DFT results

We ran RPBE on substitutional Cl on Ru sites at the Σ3 (112)[1-10] STGB in CsCl-structured RuAl (1.15 solute atoms per nm²) (remark: not checked against measurements) and found that its E_seg (best site, relative to the matching site in bulk RuAl, negative if bound) is -0.83 eV.